{"formula": "MnFe2Ni", "sg": "P4/mmm", "case": "at 2.5 GPa", "xc": "r2SCAN", "net moment [μB/atom]": 2.5}
{"formula": "montroydite (mercury monoxide)", "case": "+2% biaxial strain in the (001) plane", "xc": "evGW0@r2SCAN", "calculated smallest direct gap [eV]": 3.233}
{"formula": "InGa2NSb2", "sg": "Cm", "xc": "PBEsol", "volume [Å³/atom]": 23}
{"formula": "Ti4AlBi", "sg": "C2/m", "xc": "r2SCAN", "density of states within about 0.4 eV of the Fermi level [states/eV per atom]": 0.817, "highest zone-centre vibration of the computed cell [cm⁻¹]": 308.5}